DFT results

DFT (PBEsol) predicts that trigonal Ba3Ga3Ge2NbO14 (P321, no. 150) has a magnetic moment of 0.00 μB/atom. HSE06 hybrid DFT predicts that K3SiS3 (C2/m) has a calculated electronic band gap of 3.85 eV. r2SCAN meta-GGA gives rhombohedral ScZr3C4 (R-3m, no. 166) a magnetic moment of 0.00 μB/atom. r2SCAN meta-GGA gives HfTaFeCoAs2 (Pmn21) a ρ_calc of 11.11 g/cm³, a ΔE vs. competing phases of 85 meV per atom and an energy of cohesion of 5.49 eV per atom. r2SCAN+rVV10 predicts that rhombohedral SrSnTe2 (R-3m, no. 166) has a ρ_calc of 5.50 g/cm³, a ΔE vs. competing phases of 60 meV per atom and an energy of cohesion of 3.71 eV per atom. r2SCAN meta-GGA gives a neutral N vacancy (VN) in tetragonal ZnZr8N4 (I4/m, no. 87) a total magnetic moment change ΔM upon vacancy formation of 0.00 μB. r2SCAN meta-GGA gives the (0001) surface of ZrSn2 (P6222) an E_vac − E_F of 3.92 eV. RPA, on RPBE's structures gives the (0001) face of rhombohedral Pd2CuAg (R-3m, no. 166) (sites: 1) an O adsorption energy (RPA) of 1.29 eV, an OH adsorption energy E_ads calculated within the random-phase approximation (RPA) of 0.73 eV and a RPA relative adsorption energy E_ad(O) − E_ad(OH) of 0.56 eV. r2SCAN meta-GGA gives hexagonal HfW2C3 (P6_3/mmc, no. 194) a shear modulus G of 245 GPa and a Young's modulus of elasticity of 594 GPa. r2SCAN meta-GGA predicts that hexagonal AgZnSiO2(BO3) (P6_5, no. 170) has an E_form of -2.03 eV per atom. r2SCAN meta-GGA gives the (1-10) face of triclinic Mg3Zn8AlTe12 (P1, no. 1) a specific surface energy of 0.28 J m⁻². r2SCAN meta-GGA predicts that the (10-10) surface of Mg2ZnN2 (P63/mmc) has a ΔE_ads of undissociated CH4 at the r²SCAN level of -0.15 eV. r2SCAN+U predicts that AlVO4 (I-4) has a calculated minimum vertical gap between the valence and conduction bands of 3.98 eV. r2SCAN meta-GGA gives cubic ScAlW3O12 (P2_13, no. 198) an E_form of -2.68 eV per atom. r2SCAN meta-GGA gives trigonal SrMg3Pt2Ga2 (P3m1, no. 156) a shear modulus G of 32.7 GPa and a Young's modulus of elasticity of 82.3 GPa. r2SCAN+rVV10 predicts that the (010) face of orthorhombic Cs6Li5AlAs2Te2Se2 (Ibam, no. 72) has a χ (semilocal DFT) of -0.18 eV and a semilocal IP of 1.71 eV.